Crystal  System  Theory  Remark  Result
neutral Sc atom interacting with a neutral Br atom in vacuum  most stable electronic state found, E = 0 for the dissociated atoms  scalar-relativistic Hartree-Fock  not checked against measurements  interaction energy at a separation of 0.25 Å 7981.0 eV; interaction energy at a separation of 0.3 Å 5209.4 eV; interaction energy at a separation of 0.35 Å 3607.3 eV; interaction energy at a separation of 0.4 Å 2569.8 eV; interaction energy at a separation of 0.45 Å 1801.4 eV; interaction energy at a separation of 0.5 Å 1298.5 eV
neutral O atom interacting with a neutral Ni atom in vacuum  most stable electronic state found, E = 0 for the dissociated atoms  scalar-relativistic ωB97M-V  not checked against measurements  interaction energy at a separation of 0.125 Å 10766.5 eV; interaction energy at a separation of 0.15 Å 7773.2 eV; interaction energy at a separation of 0.2 Å 4399.8 eV; interaction energy at a separation of 0.25 Å 2724.2 eV; interaction energy at a separation of 0.3 Å 1814.0 eV; interaction energy at a separation of 0.35 Å 1265.7 eV
neutral Ru atom interacting with a neutral W atom in vacuum  most stable electronic state found, E = 0 for the dissociated atoms  scalar-relativistic LDA  not checked against measurements; lacks spin-orbit coupling, which matters here  interaction energy at a separation of 1.1 Å 126.6 eV; interaction energy at a separation of 1.2 Å 73.12 eV; interaction energy at a separation of 1.3 Å 40.13 eV; interaction energy at a separation of 1.4 Å 19.95 eV; interaction energy at a separation of 1.5 Å 7.754 eV; interaction energy at a separation of 1.6 Å 0.571 eV
an isolated pair of neutral C and Cr atoms  lowest electronic state found, relative to the separate atoms  scalar-relativistic CCSD(T)  not checked against measurements  interaction energy at a separation of 0.8 Å 55.12 eV; interaction energy at a separation of 0.9 Å 29.65 eV; interaction energy at a separation of 1 Å 15.24 eV; interaction energy at a separation of 1.1 Å 7.072 eV; interaction energy at a separation of 1.2 Å 2.309 eV; interaction energy at a separation of 1.3 Å -0.444 eV
an isolated pair of neutral Mg and Al atoms  lowest electronic state found, relative to the separate atoms  scalar-relativistic r2SCAN  not checked against measurements  interaction energy at a separation of 1.4 Å 12.17 eV; interaction energy at a separation of 1.5 Å 9.150 eV; interaction energy at a separation of 1.6 Å 6.811 eV; interaction energy at a separation of 1.8 Å 3.574 eV; interaction energy at a separation of 2 Å 1.719 eV; interaction energy at a separation of 2.2 Å 0.527 eV
neutral N atom interacting with a neutral Pt atom in vacuum  most stable electronic state found, E = 0 for the dissociated atoms  scalar-relativistic Hartree-Fock  not checked against measurements  interaction energy at a separation of 0.5 Å 834.0 eV; interaction energy at a separation of 0.6 Å 458.9 eV; interaction energy at a separation of 0.7 Å 254.9 eV
an isolated pair of neutral Mg and Ti atoms  lowest electronic state found, relative to the separate atoms  scalar-relativistic LDA  not checked against measurements  interaction energy at a separation of 0.45 Å 808.8 eV; interaction energy at a separation of 0.5 Å 590.5 eV; interaction energy at a separation of 0.6 Å 338.8 eV; interaction energy at a separation of 0.7 Å 213.0 eV; interaction energy at a separation of 0.8 Å 143.4 eV; interaction energy at a separation of 0.9 Å 98.60 eV
isolated system of two neutral sodium atoms  most stable electronic state found, E = 0 for the dissociated atoms  scalar-relativistic CCSD(T)  not checked against measurements  interaction energy at a separation of 2.4 Å -0.365 eV; interaction energy at a separation of 2.6 Å -0.572 eV
neutral Nb atom interacting with a neutral Pd atom in vacuum  most stable electronic state found, E = 0 for the dissociated atoms  scalar-relativistic MP2  not checked against measurements  interaction energy at a separation of 1.2 Å 70.85 eV; interaction energy at a separation of 1.3 Å 42.41 eV; interaction energy at a separation of 1.4 Å 24.52 eV; interaction energy at a separation of 1.5 Å 13.29 eV; interaction energy at a separation of 1.6 Å 6.302 eV; interaction energy at a separation of 1.8 Å -0.556 eV
neutral Zn atom interacting with a neutral Ta atom in vacuum  most stable electronic state found, E = 0 for the dissociated atoms  scalar-relativistic Hartree-Fock  not checked against measurements  interaction energy at a separation of 0.8 Å 429.9 eV; interaction energy at a separation of 0.9 Å 257.1 eV
neutral Li atom interacting with a neutral In atom in vacuum  most stable electronic state found, E = 0 for the dissociated atoms  scalar-relativistic Hartree-Fock  not checked against measurements  interaction energy at a separation of 0.1 Å 9842.6 eV; interaction energy at a separation of 0.125 Å 6784.8 eV; interaction energy at a separation of 0.15 Å 4936.3 eV; interaction energy at a separation of 0.2 Å 2933.9 eV; interaction energy at a separation of 0.25 Å 1894.1 eV; interaction energy at a separation of 0.3 Å 1262.3 eV
an isolated pair of neutral Ga and Zr atoms  lowest electronic state found, relative to the separate atoms  scalar-relativistic LDA  not checked against measurements  interaction energy at a separation of 0.3 Å 7937.8 eV; interaction energy at a separation of 0.35 Å 5344.9 eV; interaction energy at a separation of 0.4 Å 3709.5 eV; interaction energy at a separation of 0.45 Å 2641.7 eV; interaction energy at a separation of 0.5 Å 1943.7 eV; interaction energy at a separation of 0.6 Å 1062.9 eV
neutral Br atom interacting with a neutral Cs atom in vacuum  most stable electronic state found, E = 0 for the dissociated atoms  scalar-relativistic CCSD(T)  not checked against measurements  interaction energy at a separation of 0.7 Å 958.8 eV; interaction energy at a separation of 0.8 Å 584.4 eV; interaction energy at a separation of 0.9 Å 371.3 eV; interaction energy at a separation of 1 Å 247.0 eV; interaction energy at a separation of 1.1 Å 169.6 eV; interaction energy at a separation of 1.2 Å 118.3 eV
neutral Ni atom interacting with a neutral Rh atom in vacuum  most stable electronic state found, E = 0 for the dissociated atoms  scalar-relativistic ωB97M-V  not checked against measurements  interaction energy at a separation of 0.7 Å 559.1 eV; interaction energy at a separation of 0.8 Å 320.3 eV; interaction energy at a separation of 0.9 Å 191.3 eV; interaction energy at a separation of 1 Å 116.6 eV; interaction energy at a separation of 1.1 Å 71.35 eV; interaction energy at a separation of 1.2 Å 43.38 eV
an isolated pair of neutral P and Cl atoms  lowest electronic state found, relative to the separate atoms  scalar-relativistic Hartree-Fock  not checked against measurements  interaction energy at a separation of 1 Å 75.76 eV; interaction energy at a separation of 1.1 Å 48.39 eV; interaction energy at a separation of 1.2 Å 29.74 eV; interaction energy at a separation of 1.3 Å 17.50 eV; interaction energy at a separation of 1.4 Å 9.658 eV; interaction energy at a separation of 1.5 Å 4.710 eV
an isolated pair of neutral S and Pd atoms  lowest electronic state found, relative to the separate atoms  scalar-relativistic ωB97M-V  not checked against measurements  interaction energy at a separation of 0.6 Å 769.6 eV; interaction energy at a separation of 0.7 Å 467.9 eV; interaction energy at a separation of 0.8 Å 285.0 eV; interaction energy at a separation of 0.9 Å 170.0 eV; interaction energy at a separation of 1 Å 102.1 eV; interaction energy at a separation of 1.1 Å 62.28 eV